bare tetragonal SrTiO3(001), TiO2-ended, recoil ejection of Sr from the surface, PKA: Sr with 12 Sr–O bonds to the surface, depth from topmost atom: 1.85 Å, E_PKA = 21.69 eV, direction: outward normal, cell: 1.21 nm², temperature: 0 K, one trajectory by r²SCAN molecular dynamics → spin moment inside the atomic spheres of the strontium at 139.5 fs 0.09 μB, spin moment inside the atomic spheres of the strontium at 160.5 fs 0.10 μB, spin moment inside the atomic spheres of the strontium at 184.5 fs 0.08 μB